Computed values

Within r2SCAN meta-GGA, cobalt in an interstitial position (Coᵢ) in fluorite calcium difluoride is found to have a Bader charge of the Co atom in charge state +3 of 1.84 e, a Bader charge of the Co atom in charge state +2 of 1.45 e, a Bader charge of the Co atom in charge state +1 of 0.84 e, a Bader charge of the Co atom in charge state 0 of 0.31 e, a Bader charge of the Co atom in charge state -1 of -0.38 e and a Bader charge of the Co atom in charge state -2 of -0.86 e.